free-standing Hf0.5Zr0.5O2 slab (parent phase: polar orthorhombic Pca21, orientation: (001), cation layers: 6), polar axis c, Hf and Zr in alternating planes, 1×2 cell, with 2 OH⁻ on the positive face and 2 H⁺ on the negative face, doped with 2 Dy for Hf and 1 O vacancy per 53 Å² cell, dopants in the outermost cation layer at the positive face / r²SCAN+rVV10 (remark: this method missed its lab check; includes a lasting rearrangement of the host; includes the doped film's leaving its phase with the dopants in the middle; includes a move of the O vacancy to the surface with the dopants in the middle) / segregation energy of dysprosium relative to the middle of the film, negative if favourable: -0.072 eV per Dy